Task: estimate the AM05 result for ordered K₀.₅Rb₀.₅NaCdTe₂ (C222, #21).
Answer: effective mass of electrons 0.15 m_e

Q: What does DFT-PBEsol give for BaMgO2 (Pnma)?
A: The effective mass of electrons is 0.55 m_e.

Task: estimate the r²SCAN+SOC result for LiCuInAlTe2S2 (P1).
Answer: effective mass of electrons 0.23 m_e

Task: estimate the DFT-HSE06 result for PbMgSnS₃ (Imm2, #44).
Answer: effective mass of electrons 0.26 m_e

Q: What does DFT-PBEsol give for Cd₃Mg₃S₂Se₄ (P-3m1, #164)?
A: The effective mass of electrons is 0.27 m_e.

Q: What does DFT-r2SCAN give for BaMoSe₄ (I4₁/a, #88)?
A: The effective mass of electrons is 1.03 m_e.

Task: estimate the rVV10 result for CaThBr₆ (C2/m, #12) (remark: doubtful).
Answer: effective mass of electrons 1.83 m_e

Q: What does DFT-r2SCAN give for ZnCd5Se2Te4 (P3m1)?
A: The effective mass of electrons is 0.10 m_e.